{"compound": "GaN", "space_group": "P63mc", "system": "wurtzite structure, under a constant hydrostatic pressure of 8 GPa, in tension along [0001], other stresses relaxed, stress and strain counted from the hydrostatic state", "method": "PBEsol", "remark": "not checked against measurements", "ideal tensile strength (first maximum of the true stress) [GPa]": 43.8, "critical engineering strain εc at peak tensile stress [%]": 16.3}